Computed values

crystal & symmetry & system & method & result \\
\hline
Tl2SiS3 & P-1 & - & r2SCAN+rVV10 with HSE06 band edges & p type limit above valence band -0.03 eV \\
ordered Mg$_{0.5}$Zn$_{0.5}$Se & I-42d, tetragonal & Al-on-Mg substitution, Δμ at the growth limit of lowest defect ΔH$_{f}$ & r2SCAN+rVV10 with HSE06 band edges & formation energy with Fermi level in mid gap -0.33 eV \\
IrTe$_{2}$ & C2/m, monoclinic & neutral Ir vacancy, 2a position, fractional coordinates 0, 0, 0, iridium-rich environment & DFT-r2SCAN & formation energy 1.27 eV \\
ThCr2Si2-type Rh$_{2}$BaAs$_{2}$(101) slab & I4/mmm, tetragonal & terminated by a half-occupied layer of Ba, with Rh beneath & DFT-r2SCAN & surface energy 0.87 J/m2 \\